[GGA-PBEsol] Ga2Al5BAs8 [Fmm2], neutral Ga vacancy (VGa), 32-atom cell, μ_i = μ_i(pure element) (remark: doubtful): E_f = 3.15 eV
[r²SCAN] Ag5Sn [R32]: electronic density of states near the Fermi level (within about 0.4 eV) = 0.269 states/eV per atom
[rev-vdW-DF2] LaRh6Sn4 [P-6m2]: electronic density of states near the Fermi level (within about 0.4 eV) = 0.498 states/eV per atom
[HISS] Cu2CrS4 [P-42m], sheet, 3-layer-thick film: ionization potential (IP) = 6.26 eV
[r²SCAN] SnGe5Si8 [Cm], neutral Ge vacancy (next to 1 Ge, 1 Si and 2 Sn), 42-atom cell (remark: doubtful: the moment doesn't fit the electron count, so bands are partly filled on this k-mesh): calculated E_LUMO − E_HOMO = 0.000 eV
[r²SCAN] ordered Zr0.5Ti0.5Pd7 [P4/mmm], neutral Pd vacancy (VPd) (site 2 of 5), periodic cell with 32 atoms: electronic density of states near the Fermi level (within about 0.4 eV) = 0.910 states/eV per atom
[GGA-PBEsol] PdZnIn4 [P4/mmm], Tl substituting for In, 1 in 16: energy of substitution = 0.41 eV
[vdW-DF-cx] YInSn [P3m1], (11-20) surface, 6.9 Å film: electronic density of states near the Fermi level (within about 0.2 eV) = 0.713 states/eV per atom